{"compound": "cubic Sc₄PSe₃", "space_group": "Pm3̄m", "system": "(111) biaxial strain, ε = +1%", "method": "r2SCAN", "remark": "doubtful", "N(E) within ~0.2 eV of E_F [states/eV per atom]": 0.488}
{"compound": "trigonal Hf₂TiSe₄Te₂", "space_group": "P3m1", "method": "rVV10", "N(E) within ~0.2 eV of E_F [states/eV per atom]": 0.283, "G_VRH [GPa]": 20.49, "Hill-averaged Young's modulus [GPa]": 50.94, "C11 [GPa]": 92.43, "C12 [GPa]": 20.96, "C13 [GPa]": 12.63}
{"compound": "tetragonal Zr₃Au", "space_group": "P4/mmm", "system": "in the Nb₃Au lattice", "method": "HSE06", "N(E) within ~0.2 eV of E_F [states/eV per atom]": 0.997, "mean carrier speed at the Fermi energy [10⁵ m/s]": 3.596}
{"compound": "hexagonal Mo₃Rh₂Co", "space_group": "P6̄m2", "system": "at 4 GPa", "method": "mBEEF", "N(E) within ~0.2 eV of E_F [states/eV per atom]": 0.916, "spin polarization near the Fermi level [%]": -7.57, "maximum site-projected spin moment [μB]": 1.046}
{"compound": "Cu3Rh2Pt", "space_group": "P3m1", "method": "PBEsol", "N(E) within ~0.2 eV of E_F [states/eV per atom]": 1.183, "G_VRH [GPa]": 92.44, "Hill-averaged Young's modulus [GPa]": 243.9, "C11 [GPa]": 387.4, "C12 [GPa]": 162.7, "C13 [GPa]": 142.4}
{"compound": "ε-TiO", "method": "HISS", "N(E) within ~0.2 eV of E_F [states/eV per atom]": 0.051}
{"compound": "Ni2PdIn", "space_group": "P4/mmm", "system": "on the lattice of Ni2AuIn", "method": "LDA+SOC", "N(E) within ~0.2 eV of E_F [states/eV per atom]": 1.258, "maximum site-projected spin moment [μB]": 0.002}
{"compound": "BaInGa2Ge", "space_group": "Imm2", "method": "HSE06", "N(E) within ~0.2 eV of E_F [states/eV per atom]": 0.263}
{"compound": "corundum-type V2O3", "space_group": "R-3c", "system": "-2.4% biaxial strain in the (10-10) plane", "method": "OFR2", "N(E) within ~0.2 eV of E_F [states/eV per atom]": 0.492, "spin polarization near the Fermi level [%]": 87.74, "maximum site-projected spin moment [μB]": 1.866, "expt.": "unstrained V2O3 (R-3c): ordered moment 1.2 μB (for V)"}
{"compound": "rhombohedral Au₂SiSb", "space_group": "R3m", "method": "HSE06", "N(E) within ~0.2 eV of E_F [states/eV per atom]": 0.403, "mean carrier speed at the Fermi energy [10⁵ m/s]": 9.470}
{"compound": "rhombohedral PdNiO₂", "space_group": "R3̄m", "method": "PBEsol", "N(E) within ~0.2 eV of E_F [states/eV per atom]": 0.609, "mean carrier speed at the Fermi energy [10⁵ m/s]": 3.116}
{"compound": "tetragonal ZrAlN₂", "space_group": "I4₁/amd", "system": "in the NbAlN₂ lattice", "method": "HSE06", "N(E) within ~0.2 eV of E_F [states/eV per atom]": 0.171}